We ran r2SCAN meta-GGA on Y2P4O13 (110) (C2221, orthorhombic) (top layer O (out of YPO2), then O, YPO (out of YPO2) and O) and found that its surface energy γ is 0.7 J/m^2.